Calculated properties

Formula  Case  Theory  Remark  Result
an extra Ba atom in hydrogenated amorphous silicon nitride (SiN:H) with 20% H  charge 0, mean over cells' lowest sites  r²SCAN  the glass is a bond-switching model  Ba Bader charge 1.56 e; spin moment of the whole cell (N↑ − N↓) 0 Bohr magnetons
interstitial Ba in organosilicate glass (SiCOH) with a methyl-to-Si ratio of 1  charge +2, mean over cells  r²SCAN  the glass is a bond-switching model; a saddle is unconfirmed  Bader charge of Ba at the migration saddle point 1.72 e; total spin moment at the transition state (TS) of the hop 0 Bohr magnetons; d_NN(Ba) at the migration transition state 2.63 Å; E_strain of the glass (transition state of migration) 1.23 eV
interstitial Ba in fluorinated silica glass (SiOF) containing 7% F  charge +2, mean over cells  r²SCAN  the glass is a bond-switching model  Bader charge of Ba at the migration saddle point 1.74 e; total spin moment at the transition state (TS) of the hop 0 Bohr magnetons; d_NN(Ba) at the migration transition state 2.57 Å; E_strain of the glass (transition state of migration) 1.65 eV
extra Ba atom in organosilicate glass (SiCOH), CH2 bridge fraction 25%  charge +2, mean over cells  r²SCAN  the glass is a bond-switching model  atoms-in-molecules charge of Ba in the pre-migration state 1.70 e; M_tot at the migration IS 0 Bohr magnetons; distance from Ba to its nearest atom at the start of migration 2.66 Å; strain energy of the amorphous host at the initial state of the hop 1.16 eV